DFT results

- K2LiGaF6 (space group #225), temperature: 300: Boltzmann equation in PET-MAD (on a structure that the potential relaxed and DFT didn't) phonon mean free path at which the normalized cumulative κL reaches 0.5 (BTE with an MLFF, T = 300 K) 7.4 nm
- ThNiPb (space group #216), temperature: 300: Boltzmann equation in PET-MAD (on a structure that the potential relaxed and DFT didn't) phonon mean free path at which the normalized cumulative κL reaches 0.5 (BTE with an MLFF, T = 300 K) 18.7 nm
- FeAsS (space group P21/c), temperature: 300, grain: 50: Boltzmann equation in PET-MAD (on a structure that the potential relaxed and DFT didn't) phonon mean free path at which the normalized cumulative κL reaches 0.5 (BTE with an MLFF, T = 300 K) 79.6 nm, direction-averaged κL for 50 nm grains at 300 K from the phonon BTE with an MLIP 11.4 W m-1 K-1
- zircon scandium vanadate, temperature: 300: Boltzmann equation in PET-OMAD (on a structure that the potential relaxed and DFT didn't) phonon mean free path at which the normalized cumulative κL reaches 0.5 (BTE with an MLFF, T = 300 K) 2.8 nm
- O3-NaCoO2 (space group R-3m), temperature: 300: Boltzmann equation in PET-MAD (on a structure that the potential relaxed and DFT didn't) phonon mean free path at which the normalized cumulative κL reaches 0.5 (BTE with an MLFF, T = 300 K) 51.5 nm
- LiLaOI2 (space group #129), temperature: 300: Boltzmann equation in PET-MAD, on a structure that the potential relaxed and DFT didn't phonon mean free path at which the normalized cumulative κL reaches 0.5 (BTE with an MLFF, T = 300 K) 10.3 nm
- LiN (space group #166), temperature: 300: Boltzmann equation in PET-MAD (on a structure that the potential relaxed and DFT didn't) phonon mean free path at which the normalized cumulative κL reaches 0.5 (BTE with an MLFF, T = 300 K) 5.3 nm
- NaMgP (space group #129), temperature: 300: Boltzmann equation in PET-OMAD (on a structure that the potential relaxed and DFT didn't) phonon mean free path at which the normalized cumulative κL reaches 0.5 (BTE with an MLFF, T = 300 K) 3.9 nm
- CuAl4As3Se2 (space group #119), temperature: 300: Boltzmann equation in PET-MAD (on a structure that the potential relaxed and DFT didn't) phonon mean free path at which the normalized cumulative κL reaches 0.5 (BTE with an MLFF, T = 300 K) 76.9 nm
- Bi2SnTe4 (space group #166), temperature: 300: Boltzmann equation in PET-MAD (on a structure that the potential relaxed and DFT didn't) phonon mean free path at which the normalized cumulative κL reaches 0.5 (BTE with an MLFF, T = 300 K) 15.1 nm
- sodium hexathiohypodiphosphate (space group #12), temperature: 300: Boltzmann equation in PET-OMAD (on a structure that the potential relaxed and DFT didn't) phonon mean free path at which the normalized cumulative κL reaches 0.5 (BTE with an MLFF, T = 300 K) 5.6 nm
- Na2AuP (space group #63), temperature: 300: Boltzmann equation in PET-MAD (on a structure that the potential relaxed and DFT didn't) phonon mean free path at which the normalized cumulative κL reaches 0.5 (BTE with an MLFF, T = 300 K) 7.5 nm
- half-Heusler TiPtGe, temperature: 300: Boltzmann equation in PET-OMat (on a structure that the potential relaxed and DFT didn't) phonon mean free path at which the normalized cumulative κL reaches 0.5 (BTE with an MLFF, T = 300 K) 130.7 nm
- LuZnAsO (space group #166), temperature: 300: Boltzmann equation in PET-MAD (on a structure that the potential relaxed and DFT didn't) phonon mean free path at which the normalized cumulative κL reaches 0.5 (BTE with an MLFF, T = 300 K) 21.3 nm
- Be2ZrF8 (space group #82), temperature: 300: Boltzmann equation in PET-OMAD (on a structure that the potential relaxed and DFT didn't) phonon mean free path at which the normalized cumulative κL reaches 0.5 (BTE with an MLFF, T = 300 K) 36.3 nm
- cubic scandium fluoride, temperature: 300: Boltzmann equation in PET-OMat (on a structure that the potential relaxed and DFT didn't) phonon mean free path at which the normalized cumulative κL reaches 0.5 (BTE with an MLFF, T = 300 K) 2.5 nm